Crystal  System  Theory  Nearest-neighbour Br–Mo distance, charge state 0 [Å]  Br off-site displacement, q = 0 [Å]  Nearest-neighbour Br–Mo distance, charge state -1 [Å]  Br off-site displacement, q = -1 [Å]
rhombohedral MoS₂  Br replacing S, substitutional site 3a, coordination number 3 with Mo ligands, mean bond length at the site 2.40 Å  r2SCAN+rVV10  2.61  0.31  2.69  0.35